DFT results

With r2SCAN, we obtain for an O atom (bonded to 3 In and 1 Ga; 2.86 Å from the defect) at an O vacancy holding two H (charge 0; as two H on metals; the missing O was bonded to 2 Ga and 1 Zn; nearest metals Ga at 1.9 Å, Zn at 2.1 Å, Ga at 2.2 Å, In at 3.4 Å and Ga at 3.7 Å) in reduced-density amorphous InGaZnO4 (ρ = 5.24 g cm⁻³) (remark: such values missed their lab check; a learned potential made the glass) a quadrupole coupling C_Q of ¹⁷O of 2.51 MHz and a field-gradient asymmetry η of 0.27.